Computed values

compound	symmetry	experiment	functional	remark	result
4H-CdBr$_2$	-	CdBr2 (R-3m): refractive index 1.866 (at 589 nm, least principal value)	HSE06	-	high-frequency relative permittivity 3.78; optical index n 1.94; birefringence Δn 0.151; reflectance in the transparent region below the gap 0.103; electronic polarizability 9.90 Å³ per formula unit
Ba$_2$LuNbO$_6$	Fm$\bar{3}$m	-	HSE06	-	high-frequency relative permittivity 4.27; optical index n 2.07; birefringence Δn 0.000; reflectance in the transparent region below the gap 0.121; electronic polarizability 18.3 Å³ per formula unit
Mg$_3$(BO$_3$)F$_3$	P6$_3$/m	Mg3(BO3)F3 (phase not stated): refractive index 1.5086 (at 589 nm, middle principal value)	HSE06	-	high-frequency relative permittivity 2.23; optical index n 1.49; birefringence Δn 0.022; reflectance in the transparent region below the gap 0.039; electronic polarizability 7.22 Å³ per formula unit
BiCrSnO$_6$	P4$_2$nm	-	r2SCAN+U and HSE06	-	high-frequency relative permittivity 5.02; ε$_{ion}$ 7.20; optical index n 2.24; birefringence Δn 0.169; reflectance in the transparent region below the gap 0.147; electronic polarizability 14.7 Å³ per formula unit
BiCu₂O₂Se₂Y	P4mm, tetragonal	-	HSE06	-	high-frequency relative permittivity 8.42; optical index n 2.90; birefringence Δn 0.174; reflectance in the transparent region below the gap 0.237; electronic polarizability 22.9 Å³ per formula unit
BaAgInF$_6$	P312	-	r2SCAN	has imaginary modes	high-frequency relative permittivity 2.23; optical index n 1.49; birefringence Δn 0.035; reflectance in the transparent region below the gap 0.039; electronic polarizability 11.6 Å³ per formula unit; highest polar longitudinal optical phonon frequency 484 1/cm
wurtz-stannite Li$_2$CdGeS$_4$	-	-	HSE06	-	high-frequency relative permittivity 4.39; optical index n 2.10; birefringence Δn 0.107; reflectance in the transparent region below the gap 0.125; electronic polarizability 21.6 Å³ per formula unit
Mg$_3$PN	P4/mbm	-	HSE06	-	high-frequency relative permittivity 7.64; optical index n 2.76; birefringence Δn 0.013; reflectance in the transparent region below the gap 0.220; electronic polarizability 11.8 Å³ per formula unit